Calculated properties

Crystal & Symmetry & System & Functional & Remark & Calculated smallest direct gap [eV] & experiment \\
\hline
zinc-blende ZnS & - & under biaxial strain of -0.75% in the (110) plane & PBEsol+D3(BJ) & - & 2.451 & unstrained ZnS (sphalerite, F-43m): band gap = 3.6 eV \\
BiSbSeTe$_2$ & R3m, no. 160 & under biaxial strain of -0.75% in the (0001) plane & PBE+D3(BJ) & doubtful: the gap is so narrow that the bands may be crossed or inverted & 0.141 & - \\
ZnSiN2 & P3m1 & +1.5% biaxial strain in the (0001) plane, other dimensions held & HSE06@PBE & - & 2.063 & - \\
GeTiO$_4$ & Cmmm, no. 65 & - & PBE0 & - & 3.551 & - \\
Cs$_2$SiF$_6$ & Fm-3m, no. 225 & - & RPBE & - & 6.449 & - \\
Hf$_2$ZrSiO$_8$ & Amm2, no. 38 & in the unit cell of Hf$_2$ZrTiO$_8$ & DFT-PBEsol & - & 3.385 & - \\
SrBaZr$_2$O$_6$ & Pmm2, no. 25 & - & HSE06@PBE & - & 5.461 & - \\
Mg$_2$SnSiN$_4$ & I-4, no. 82 & - & HSE06@PBE & - & 3.510 & - \\